Simulation summary

When the neutral Mo vacancy (VMo) in orthorhombic MoNbZr2N4 [Pmm2] (32-atom supercell, referenced to the pure elements) is calculated with r2SCAN, the defect formation energy is 0.31 eV.